Relaxed structures from a DFT study of an interstitial O2 molecule in amorphous In-Ga oxide (In:Ga = 1:5)

They can include metastable forms and reference structures, such as a clean host or a free molecule. Learned potentials proposed many of the starting structures, and made any amorphous part.

A periodic cell (Ga60In12O110, charge -2), relaxed in HSE06:
182
Lattice="13.1346 0 0 0 13.1346 0 0 0 13.1346" pbc="T T T"
O 9.177 0.192 0.046
O 6.581 9.427 0.129
O 8.802 2.996 0.212
Ga 0.595 6.477 0.39
O 0.904 12.528 0.415
Ga 10.44 7.436 0.645
Ga 2.09 9.429 0.57
O 11.4 10.938 0.588
O 9.298 8.949 0.736
Ga 3.156 2.069 1.148
Ga 0.036 3.327 1.089
O 7.341 4.933 1.074
O 4.57 7.328 1.171
O 1.806 7.682 1.2
O 8.285 11.303 1.218
O 6.783 0.703 1.451
In 6.44 3.015 1.501
Ga 9.947 2.281 1.553
O 0.189 5.124 1.555
O 3.427 0.285 1.705
O 1.493 2.433 1.89
O 11.652 2.836 1.934
O 4.358 3.193 1.914
In 5.522 9.054 1.884
Ga 1.897 12.354 1.921
Ga 5.166 12.792 1.853
O 9.943 6.273 2.035
O 11.594 8.221 2.135
O 2.28 10.517 2.113
Ga 11.641 10.062 2.216
Ga 8.206 12.828 2.22
Ga 8.639 9.861 2.276
Ga 8.558 5.152 2.415
O 5.433 11.044 2.447
Ga 3.193 7.208 2.527
O 9.554 0.821 2.772
O 9.342 3.575 2.892
O 2.695 5.472 2.898
O 7.374 8.77 2.972
O 10.11 10.461 3.241
O 12.955 10.532 3.294
Ga 10.889 7.13 3.429
O 1.327 0.033 3.471
Ga 3.863 4.122 3.469
O 4.406 8.341 3.497
O 6.606 3.06 3.616
In 0.741 5.313 3.598
Ga 1.423 9.792 3.614
O 5.322 0.142 3.737
Ga 1.334 1.955 3.706
O 7.819 11.92 3.827
O 7.744 5.876 3.905
O 1.808 8.006 3.887
In 11.101 3.786 3.977
O 11.871 5.753 4.067
Ga 6.055 11.601 4.142
O 0.13 3.348 4.195
O 2.931 2.749 4.327
O 4.915 5.189 4.435
Ga 7.948 7.663 4.381
O 9.732 8.036 4.485
Ga 9.804 0.754 4.633
Ga 6.58 4.624 4.651
In 6.212 1.487 5.038
O 11.164 1.924 5.005
Ga 10.108 10.533 5.087
Ga 4.993 8.641 5.212
O 1.762 10.636 5.226
Ga 1.49 12.548 5.249
O 5.079 10.532 5.357
O 8.307 1.53 5.475
O 1.242 5.876 5.515
O 1.131 1.363 5.58
O 6.681 8.014 5.64
O 9.946 12.337 5.609
O 9.794 4.422 5.735
Ga 2.112 7.483 5.668
O 11.563 9.641 5.931
Ga 3.095 1.96 6.044
Ga 12.725 2.331 6.008
O 3.197 13.1 5.953
O 3.837 7.677 6.24
O 13.088 12.03 6.228
O 6.274 12.691 6.199
O 4.859 2.396 6.329
O 8.713 10.058 6.279
Ga 8.711 3.095 6.392
O 7.125 4.101 6.355
Ga 0.235 10.144 6.422
Ga 4.562 11.995 6.49
O 12.315 3.936 6.839
Ga 13.084 5.62 6.823
O 1.16 8.508 6.845
In 8.16 12.02 6.775
O 11.622 6.734 6.872
O 9.149 7.26 6.923
Ga 10.672 8.341 6.892
Ga 10.089 5.652 7.066
O 3.895 5.147 7.438
In 7.598 8.49 7.549
O 2.26 2.81 7.553
O 12.454 1.491 7.68
In 5.579 3.942 7.81
Ga 12.847 12.862 7.814
O 9.455 2.43 7.933
Ga 4.423 6.936 7.964
O 5.565 8.532 8.112
O 1.006 5.736 8.223
O 4.316 11.336 8.183
O 6.652 1.974 8.319
Ga 2.377 4.576 8.257
O 0.144 10.099 8.338
O 1.403 12.875 8.548
O 10.411 9.21 8.591
In 11.42 3.04 8.67
O 10.203 4.909 8.725
O 5.91 5.927 8.726
Ga 1.521 8.719 8.734
O 7.326 10.478 8.714
O 8.427 12.859 8.659
O 3.7 0.704 8.84
Ga 2.041 1.498 8.83
O 11.518 12.16 8.843
Ga 5.499 10.135 8.944
Ga 8.287 1.542 9.012
O 2.968 7.45 8.983
Ga 11.735 10.364 9.265
Ga 2.847 11.939 9.325
Ga 5.23 1.504 9.39
O 8.168 7.458 9.425
O 2.521 10.071 9.708
O 4.949 3.279 9.817
Ga 8.219 11.547 9.976
O 12.398 4.267 10.116
O 2.373 4.652 10.115
Ga 9.667 8.29 10.073
O 1.154 2.126 10.245
Ga 6.906 6.351 10.184
O 0.779 7.848 10.242
O 10.917 1.733 10.341
Ga 10.955 5.376 10.366
Ga 11.16 13.074 10.448
Ga 2.127 6.491 10.524
O 11.064 7.193 10.513
O 5.109 10.143 10.721
O 5.558 0.475 10.843
O 8.29 1.731 10.832
O 9.858 11.836 10.816
Ga 0.853 3.924 11.03
O 11.746 9.879 11.014
O 7.219 4.758 11.133
Ga 3.447 9.331 11.133
O 2.674 12.525 11.078
O 8.796 9.364 11.305
Ga 12.563 8.286 11.391
O 12.655 12.649 11.41
Ga 5.549 3.845 11.474
O 3.364 7.527 11.549
O 10.007 4.337 11.595
O 7.381 11.752 11.614
Ga 9.783 2.447 11.705
O 6.337 7.317 11.689
Ga 4.08 0.185 11.909
In 1.099 0.858 11.928
O 1.095 5.677 11.972
In 7.145 0.728 12.312
Ga 5.89 10.809 12.276
O 4.516 4.992 12.359
O 3.076 1.62 12.523
O 0.348 2.84 12.521
Ga 7.835 8.24 12.491
Ga 8.422 4.86 12.582
Ga 4.733 6.739 12.566
O 8.979 6.715 12.639
O 0.648 9.669 12.617
Ga 12.882 11.279 12.644
O 6.01 2.497 12.675
In 9.527 10.978 12.688
O 12.126 7.286 12.909
O 3.616 9.905 12.865
O 10.336 1.057 13.05
O 5.15 12.321 13.074
